Compound	Space group	System	Theory	Remark	Result
ordered Zr0.5Ti0.5SeS	P-3m1	2/2 superlattice	PBE+D3(BJ)	-	crystal density 4.700 g/cm^3; mean NN distance 2.551 Å; a-axis length 3.562 Å; cell length c 11.61 Å; mean nearest-neighbour (NN) distance of sulfur for a coordination number of 3 2.544 Å; mean nearest-neighbour (NN) distance of selenium for a coordination number of 3 2.558 Å
Co2Ni2Si3Ge	P1	2 + 2 superlattice	DFT (PBE)	-	cell volume per atom 12.3 Å3/atom
ordered In0.5Ga0.5Se	-	free-standing 2D crystal	r2SCAN+D3(BJ)	doubtful	ionisation energy 6.11 eV
CaLaPbSn5	Pmmm	2/2 superlattice	DFT (PBEsol)	-	mean nearest-neighbour (NN) distance of lanthanum for a coordination number of 12 3.369 Å
Mg6O4SSe	P-3m1	2/2 superlattice	SevenNet-l3i5 (machine-learned potential)	-	cell volume per atom 12.9 Å3/atom
SSeW	-	free-standing 2D crystal, untwisted bilayer, Se facing a hollow of the other layer	PBE+D3(BJ)	doubtful	ionisation energy 5.63 eV
half-Heusler CoMnSb	-	-	r2SCAN meta-GGA	doubtful	D(E) averaged from about 0.4 eV below to about 0.4 eV above EF 0.585 states/eV per atom; spin polarization near EF 56.36 %; max. atomic spin moment ms 3.723 Bohr magnetons
HfZrS2TeSe	P3m1	4 + 4 superlattice	r2SCAN meta-GGA	-	D(E) averaged from about 0.4 eV below to about 0.4 eV above EF 0.143 states/eV per atom
NiBr2	-	sheet, two layers, turned 180°, Br over a deeper Br	PBE+D3(BJ)	-	electron affinity (EA) 5.22 eV
ordered GaAs0.5P0.5	P2_1/m	2/2 superlattice	DFT (PBE)	-	cell volume per atom 22.5 Å3/atom
Al2BiSbTi4	Pmmm	1/1 superlattice	DFT (PBE)	-	D(E) averaged from about 0.4 eV below to about 0.4 eV above EF 0.844 states/eV per atom
YGaSc4N6	P2/c	2 + 2 superlattice	MACE-MPA-0 (machine-learned potential)	-	E_form -1.54 eV/atom